{"compound": "LaInO3", "space_group": "P6_3/mmc", "system": "yttrium-for-lanthanum substitution (Y(La)), sublattice concentration 1/6", "method": "GW (G₀W₀@r²SCAN)", "calculated largest energy gap near the Fermi level [eV]": 3.508, "calculated E_LUMO − E_HOMO [eV]": 3.508}